First-principles data

We ran DFT (LDA) on AlLa3O (No. 221) and found that its density of states within about 0.2 eV of the Fermi level is 0.655 states/eV per atom.

When AlCuNiZr (No. 187) is calculated with SCAN, the density of states within about 0.2 eV of the Fermi level is 0.568 states/eV per atom.

We ran DFT-PBEsol on HgPd3O6 (No. 65) and found that its density of states within about 0.2 eV of the Fermi level is 0.203 states/eV per atom, its shear modulus (Hill average) is 61.27 GPa, its Young's modulus (Hill average) is 166.3 GPa, its Poisson's ratio (Hill average) is 0.357, its longitudinal speed of sound in a polycrystal is 5.586 km/s and its transverse speed of sound in a polycrystal is 2.631 km/s.

When Ga2PtRhTi2 (No. 187) (under biaxial strain of +2.4% in the (0001) plane) is calculated with v2-sregTM, the density of states within about 0.2 eV of the Fermi level is 0.507 states/eV per atom.

When Al7Sb (No. 187) is calculated with DFT (LDA), the density of states within about 0.2 eV of the Fermi level is 0.491 states/eV per atom.

When FeB-type ZrGe is calculated with DFT (LDA), the density of states within about 0.2 eV of the Fermi level is 0.257 states/eV per atom.

We ran rev-vdW-DF2 on Ga2PN (No. 123) (under biaxial strain of -1.2% in the (001) plane) and found that its density of states within about 0.2 eV of the Fermi level is 0.425 states/eV per atom, its mean Fermi velocity is 5.408 10⁵ m/s, its energy relative to the unstrained cell is 3.495 meV/atom and its mean in-plane stress, positive in tension is -3.477 GPa.

When Ti2Cr (Cmcm) (-1.2% uniaxial strain along [010]) is calculated with MN15-L, the density of states within about 0.2 eV of the Fermi level is 1.236 states/eV per atom.